crystal & space group & theory & formation energy [eV per atom] \\
\hline
SrLa2Zn3Sn3 & P63/mcm & r²SCAN & -0.67 \\
Na$_{2}$NiFeO$_{4}$ & P$\bar{1}$ & r²SCAN & -1.56 \\
RbNaHgCl4 & Ama2 & r2SCAN+rVV10 & -1.60 \\
Hf$_{3}$CoB$_{2}$ & Amm2 & r²SCAN & -0.59 \\